With DFT (PBE), we obtain for Sr2HfZrO6 in Pmma (remark: doubtful: it includes the strain energy of another functional's geometry) an energy of formation of -3.36 eV/atom.